{"formula": "clean Al0.5Ga0.5As(110)", "case": "reaction AsH3(g) → AsH2* + H* (dissociative adsorption; AsH2 goes to the Ga atom and H to the As atom) at two bonded surface atoms (bare Ga and bare As), 1.36 nm² cell", "xc": "r²SCAN+rVV10", "remark": "one random arrangement of the alloy", "transition-state interatomic distance of the As–Ga bond made in the reaction [angstrom]": 2.47, "transition-state interatomic distance of the H–As bond made in the reaction [angstrom]": 1.77, "d(As–H) at the TS (bond cleaved) [angstrom]": 1.87, "lower bound on the imaginary frequency of the transition state [1/cm]": 826}